Simulation summary

CsRbV2Br8 (R-3, No. 148)
functional: r2SCAN+U+rVV10
electron effective mass m*: 17.00 m_0

VO(AsO4) (Pnma, No. 62)
functional: r2SCAN meta-GGA
electron effective mass m*: 6.00 m_0

K3PaTe4 (Cmmm, No. 65)
functional: r2SCAN+rVV10
electron effective mass m*: 9.00 m_0

BiGeSbO6 (P312, No. 149)
functional: r2SCAN meta-GGA
electron effective mass m*: 0.45 m_0